DFT results

r²SCAN+rVV10 predicts that Pt3Sn(111) deposited on Li2CO3(001) has an interface spacing of 2.59 angstrom.
r²SCAN+rVV10 gives Fm-3m BaO(100) on Fm-3m K2Se(111) a work of separation per unit area of 0.273 J m-2, a shortest nearest-neighbor distance across the interface of 2.84 angstrom and an interface dipole (ID) of 0.192 eV.
r²SCAN+rVV10 gives Na(110) [Im-3m] on top of Fe3C(010) [Pnma] a work of separation per unit area of 1.28 J m-2, a shortest nearest-neighbor distance across the interface of 2.56 angstrom and a contact potential difference V_CPD of -1.27 eV.
r²SCAN+rVV10 gives Rb2HgO2(001) [I4/mmm] on top of BN(0001) [P6_3/mmc] a work of separation per unit area of 0.258 J m-2, a shortest nearest-neighbor distance across the interface of 3.26 angstrom and an interface dipole (ID) of -0.264 eV.
r²SCAN+rVV10 with HSE06 band edges predicts that a MoP(0001) [P-6m2] contact to CoAl2O4(111) [Fd-3m] (remark: this method failed a lab check: a barrier's change between two metals on one substrate) has an n-SBH of 3.05 eV and a p-SBH of 2.03 eV.
Measurements on Pt on InP find a Schottky barrier for electrons of 0.54 eV (300 K, n-type) and a Schottky barrier for holes of 0.72 eV (in air). r²SCAN with HSE06 band edges predicts that a Pt contact to InP(110) (remark: this method failed a lab check: a barrier's change between two contacts on one III–V crystal; this method failed a lab check: a barrier's change between two nitrides or other such compounds on Si or Ge) has an n-SBH of 0.452 eV and a p-SBH of 0.884 eV.
r²SCAN+rVV10 gives In(001) [I4/mmm] on top of InGaN2(010) [Pmc2_1] [wurtzite (10-10)] (remark: this method failed a lab check: work of separation) a work of separation per unit area of 1.60 J m-2.
r²SCAN+rVV10 with HSE06 band edges gives Ge2Sb2Te5(0001) [P-3m1] on a TeO3(01-12) [R-3c] substrate a valence band offset E_v(film) − E_v(substrate) of 2.42 eV and a conduction band offset E_c(film) − E_c(substrate) of -0.395 eV.
r²SCAN+rVV10 with HSE06 band edges predicts that Ag2SiS3(001) [P2_1/c] on a HoN(100) [Fm-3m] substrate (remark: 4f levels left out) has a valence band offset E_v(film) − E_v(substrate) of -1.59 eV and a conduction band offset E_c(film) − E_c(substrate) of 0.0883 eV.
r²SCAN+rVV10 gives Pnma LaRhO3(001) on P-4m2 InGaP2(100) [zincblende (110)] a work of separation per unit area of 2.03 J m-2, a shortest nearest-neighbor distance across the interface of 1.90 angstrom and an interface dipole (ID) of -0.725 eV.
r²SCAN+rVV10 gives Hg2GeSe4(001) [I-4] on top of ZnSe(100) [F-43m] a work of separation per unit area of 0.850 J m-2, a shortest nearest-neighbor distance across the interface of 2.49 angstrom and an interface dipole (ID) of -0.687 eV.
r²SCAN+rVV10 with HSE06 band edges predicts that Fddd TiSi2(001) on I-42d MgSiAs2(110) (remark: this method failed a lab check: a barrier's change between two metals on one substrate) has an n-SBH of 0.637 eV and a p-SBH of 1.12 eV.
HSE06 with r²SCAN's spin-orbit shift gives MgBr2 on MoTe2 a calculated energy gap of the bottom layer of 1.37 eV and a calculated energy gap of the top layer of 5.90 eV.
r²SCAN+rVV10 predicts that SiS2(110) [Ibam] on top of AgLaOS(001) [P4/nmm], lattice match 3 has a work of separation per unit area of 0.445 J m-2, a shortest nearest-neighbor distance across the interface of 2.55 angstrom and an interface dipole (ID) of -0.552 eV.
r²SCAN+rVV10 with HSE06 band edges gives monolayer GaSe on W(100) (remark: the sheet didn't stay whole; this method failed a lab check: a barrier's change between two contacts, against spectra) an n-SBH of 1.62 eV and a p-SBH of 1.36 eV.
HSE06 + spin-orbit coupling predicts that the Cd0.5625Mg0.4375Se0.0625Te0.9375/CdTe interface on CdTe(001) has a conduction band offset E_c(second layer) − E_c(first layer) of -0.334 eV, a valence band offset E_v(first layer) − E_v(second layer) of -0.271 eV, a calculated energy gap of the first layer of 1.87 eV and a calculated energy gap of the second layer of 1.27 eV.
r²SCAN+rVV10 with HSE06 band edges predicts that a LaCu2(0001) [P6/mmm] contact to PbO(100) [Pbcm] (remark: this method failed a lab check: a barrier's change between two metals on one substrate) has an n-SBH of 0.0333 eV and a p-SBH of 2.87 eV.
r²SCAN+rVV10 predicts that Pnma MoO3(100) on Fm-3m Mg2Si(111) has a work of separation per unit area of 1.47 J m-2, a shortest nearest-neighbor distance across the interface of 1.69 angstrom and an interface dipole (ID) of 3.35 eV.
r²SCAN+rVV10 predicts that Fm-3m Al(110) on R-3c LaCuO3(10-14) has a work of separation per unit area of 4.77 J m-2, a shortest nearest-neighbor distance across the interface of 1.75 angstrom and a contact potential difference V_CPD of -2.00 eV.
r²SCAN+rVV10 with HSE06 band edges gives an Au(111) [Fm-3m] contact to Al4CO4(110) [Cmc2_1] (remark: this method failed a lab check: a barrier's change between two metals on one substrate) an n-SBH of 3.01 eV and a p-SBH of 2.20 eV.
r²SCAN+rVV10 gives Bi(0001) [R-3m] on top of Ta3AlC2(0001) [P6_3/mmc] a work of separation per unit area of 1.74 J m-2, a shortest nearest-neighbor distance across the interface of 2.77 angstrom and a contact potential difference V_CPD of -0.813 eV.
r²SCAN+rVV10 predicts that NbN(100) [Fm-3m] on top of ThCl4(001) [I4_1/amd] has a shortest nearest-neighbor distance across the interface of 2.23 angstrom and an interface dipole (ID) of -0.543 eV.
r²SCAN+rVV10 gives La2Si2O7(011) [P2_1/c] on top of BaSrTi2O6(100) [I4mm] [perovskite (110)] a work of separation per unit area of 0.950 J m-2, a shortest nearest-neighbor distance across the interface of 2.29 angstrom and an interface dipole (ID) of -1.45 eV.
r²SCAN+rVV10 gives BaTiO3(010) [Amm2] on top of AlAs(110) [F-43m] a work of separation per unit area of 1.62 J m-2, a shortest nearest-neighbor distance across the interface of 1.82 angstrom and an interface dipole (ID) of -2.23 eV.